* As2 P1 Sb3 Sc6 (space group C2/m): HSE06 energy of formation -1.4 eV/atom
* Ag1 Cu1 La1 Y1 (space group F-43m): r²SCAN+SOC energy of formation -0.2 eV/atom
* Mo1 Pt1 Ti3 (space group Cmcm): SevenNet-0 (machine-learned potential) energy of formation -0.6 eV/atom
* Cd1 In1 Li1 Se2 Te1 (space group P1): r²SCAN+D4 energy of formation -0.9 eV/atom
* Ga2NP (space group Pmc21): PET-OMAD-S (machine-learned potential) energy of formation -0.4 eV/atom
* Mg4Rh2PtAu (space group R-3m): HSE06 (remark: doubtful: it includes the strain energy of another functional's geometry) energy of formation -0.8 eV/atom
* Co1 Mo2 V3 (space group R-3m): r2SCAN (remark: doubtful: the reference from which the result counts may be unsound) energy of formation 0.0 eV/atom
* Fe2 Ge3 Sc2 Si1 Zr2 (space group Cm): MACE-MPA-0 (machine-learned potential) energy of formation -0.7 eV/atom
* CsCaAt3 (space group Cmcm): r2SCAN energy of formation -1.9 eV/atom
* Al3 Au2 Y3 (space group P-62m): PBEsol energy of formation -0.6 eV/atom
* Ga2 Ge1 N2 Si1 Sr4 (space group Pm): SOGGA11 energy of formation -0.5 eV/atom
* Al4 As8 Ga1 In3 (space group Pm): vdW-DF2 energy of formation -0.4 eV/atom
* Ba1 Se1 Te1 (space group Imm2): PBEsol energy of formation -1.3 eV/atom
* Cu1 In1 Sn1 Te4 (space group I-4): r2SCAN energy of formation -0.3 eV/atom
* In2GaBP4 (space group Pmm2): r2SCAN energy of formation -0.2 eV/atom
* Hf1 O12 Sc6 Zr1 (space group Pm): rev-vdW-DF2 (remark: doubtful: it includes the strain energy of another functional's geometry) energy of formation -3.6 eV/atom
* Ba2 O6 Sn1 Ti1 (space group Fm-3m): PBEsol energy of formation -2.8 eV/atom
* HfZr2TiN4 (space group P3m1): HSE06 (remark: doubtful: it includes the strain energy of another functional's geometry) energy of formation -1.7 eV/atom
* majindeite (Mg2Mo3O8): SCAN (remark: doubtful: it includes the strain energy of another functional's geometry) energy of formation -2.4 eV/atom
* Pd1 Rh4 Ta5 (space group P4/mmm): r2SCAN energy of formation -0.5 eV/atom
* Co3 Fe4 Ni1 Pt4 (space group Imm2): PBEsol energy of formation -0.1 eV/atom
* Nb1 Ni2 (space group I4/mmm): r2SCAN energy of formation -0.2 eV/atom
* Ni6InGaN (space group F-43m): HSE06 (remark: doubtful: it includes the strain energy of another functional's geometry) energy of formation -0.2 eV/atom
* La2 Pd2 Te1 (space group P4/mbm): r2SCAN (remark: doubtful: it includes the strain energy of another functional's geometry) energy of formation -1.1 eV/atom
* Ni2 Pd4 Pt3 (space group Fmm2): HSE06 (remark: doubtful) energy of formation -0.2 eV/atom
* Zr4CoNi (space group I422): PBEsol energy of formation -0.3 eV/atom
* C2 Nb3 Ta1 (space group Pmc2_1): r2SCAN energy of formation -0.6 eV/atom
* Ag3 Cu4 (space group Cm): PBEsol energy of formation 0.1 eV/atom
* Al6 Cr4 Fe1 (space group Immm): MACE-MPA-0 (machine-learned potential) (remark: not the ground state) energy of formation -0.1 eV/atom
* Cd4 O1 S3 (space group Pmn2_1): BEEF-vdW energy of formation -0.8 eV/atom
* Ca3Bi3As2PSe2S (space group P1): HSE06 energy of formation -1.0 eV/atom
* Y2SSe2 (space group Immm): PET-OMat-S (machine-learned potential) energy of formation -2.0 eV/atom